Calculated properties

EV93 predicts that the neutral P vacancy (site 4 of 6) in InGa₄BP₆ in P1 (24-atom supercell) (remark: doubtful) has a net spin magnetization integrated over the cell of 0.440 μB and a largest on-site spin moment of 0.054 μB.
r²SCAN+rVV10 predicts that a Zr atom occupying a Sc lattice site (next to 5 Cl and 1 Co) in Sc₇CoCl₁₂ in R3̄ (1 of 14 replaced) has a net spin magnetization integrated over the cell of 1 μB and a largest on-site spin moment of 0.456 μB.
PBEsol gives neutral interstitial Zr in Ba₂ZrTiO₆ in P4mm (30-atom supercell) (remark: doubtful: the cell isn't fully relaxed) a net spin magnetization integrated over the cell of 0.667 μB and a largest on-site spin moment of 0.218 μB.
HSE06+D3(BJ) gives a neutral V-on-Hf antisite (site 1 of 3) in VHf3TaS10 in P3m1 (45-atom cell) a net spin magnetization integrated over the cell of 4.179 μB and a largest on-site spin moment of 1.186 μB.
r²SCAN predicts that Fe substituting for Cu in MnCuGa in P63/mmc (1 in 12) (remark: doubtful) has a net spin magnetization integrated over the cell of 42.74 μB.
r²SCAN predicts that an Ir atom occupying a Li lattice site in lithium niobite in P6₃/mmc (Ir doping level: 12.5%) has a net spin magnetization integrated over the cell of 2 μB and a largest on-site spin moment of 1.456 μB.
r²SCAN predicts that a F atom occupying an O lattice site (3-fold site) in NiZnGeO₄ in Cmcm (F doping level: 4.17%) (remark: not the ground state; doubtful: the moment doesn't fit the electron count, so bands are partly filled on this k-mesh) has a net spin magnetization integrated over the cell of 11.52 μB and a largest on-site spin moment of 1.683 μB.
PBEsol predicts that a Pb atom occupying a Ga lattice site (site 2 of 4) in In₂Ga₄P₅As in P3m1 (Pb doping level: 25%) (remark: doubtful) has a net spin magnetization integrated over the cell of 0.471 μB and a largest on-site spin moment of 0.100 μB.
vdW-DF2 predicts that a Hf atom occupying a Gd lattice site in gadolinium titanate pyrochlore (1 of 8 replaced) has a net spin magnetization integrated over the cell of 48 μB and a largest on-site spin moment of 6.726 μB.
PBEsol+D3 predicts that a Sn atom occupying an Al lattice site in Mg₂Al₂Se₅ in P3̄m1 (1 of 8 replaced) (remark: doubtful: the moment doesn't fit the electron count, so bands are partly filled on this k-mesh) has a net spin magnetization integrated over the cell of 0.556 μB and a largest on-site spin moment of 0.095 μB.
r²SCAN+D3(BJ) predicts that neutral Se on the Sb site in SbSeCl in P2₁/m (24-atom supercell) (remark: doubtful: it relaxed to a cell whose proportions differ from the given one's by over 8%) has a net spin magnetization integrated over the cell of 1 μB and a largest on-site spin moment of 0.255 μB.
r²SCAN gives neutral Y on the Ru site in KYRuH₆ in F4̄3m (72-atom supercell) a net spin magnetization integrated over the cell of 1 μB.
LDA gives Pb substituting for In (site 1 of 2) in ScInAlN3 in P3m1 (1 in 6) (remark: doubtful: the moment doesn't fit the electron count, so bands are partly filled on this k-mesh) a net spin magnetization integrated over the cell of 0.875 μB and a largest on-site spin moment of 0.232 μB.
r²SCAN+rVV10 predicts that a Re atom occupying a Sc lattice site in zircon-type scandium vanadate (1 of 6 replaced) has a net spin magnetization integrated over the cell of 2 μB.
TASK gives the neutral B vacancy in beta-ytterbium borate (40-atom supercell) (remark: 4f levels left out; 4f moments left out) a net spin magnetization integrated over the cell of 3 μB and a largest on-site spin moment of 0.791 μB.
r²SCAN predicts that an In atom occupying a W lattice site in tetragonal tungsten trioxide in P4/ncc (1 of 8 replaced) (remark: doubtful) has a net spin magnetization integrated over the cell of 3 μB and a largest on-site spin moment of 1.233 μB.
r²SCAN predicts that a Br atom occupying a S lattice site in YTlSSe in P6₃mc (1 of 8 replaced) has a net spin magnetization integrated over the cell of 1 μB and a largest on-site spin moment of 0.120 μB.
r²SCAN+rVV10 gives a Cr atom occupying a Pb lattice site (6-fold site) in red lead in P4₂/mbc (1 of 12 replaced) a net spin magnetization integrated over the cell of 2 μB and a largest on-site spin moment of 1.830 μB.
TASK gives an Al atom occupying a Si lattice site (site 4 of 4) in HfSi₂C₃ in P3m1 (Al doping level: 6.25%) (remark: doubtful: the moment doesn't fit the electron count, so bands are partly filled on this k-mesh) a net spin magnetization integrated over the cell of 0.750 μB and a largest on-site spin moment of 0.043 μB.
PBEsol gives a Pb atom occupying a Bi lattice site in bismuth vanadate in C2 (1 of 4 replaced) (remark: doubtful: it relaxed to a cell whose proportions differ from the given one's by over 8%) a net spin magnetization integrated over the cell of 0.613 μB and a largest on-site spin moment of 0.057 μB.
LDA gives a Sb atom occupying a Se lattice site in silver selenite in P2₁/c (1 of 8 replaced) a net spin magnetization integrated over the cell of 1 μB and a largest on-site spin moment of 0.317 μB.
OFR2 predicts that a neutral Sc-on-Hf antisite in MgSc2HfO6 in R3 (40-atom cell) has a net spin magnetization integrated over the cell of 0.999 μB and a largest on-site spin moment of 0.126 μB.
HSE12s predicts that the neutral S vacancy (site 1 of 7) in Mo₃ReS₇Te in Pm (24-atom supercell) has a net spin magnetization integrated over the cell of 0.000 μB and a largest on-site spin moment of 0.951 μB.
rVV10 predicts that an As atom occupying a Mo lattice site in alpha-molybdenum trioxide (As doping level: 12.5%) has a net spin magnetization integrated over the cell of 1 μB and a largest on-site spin moment of 0.609 μB.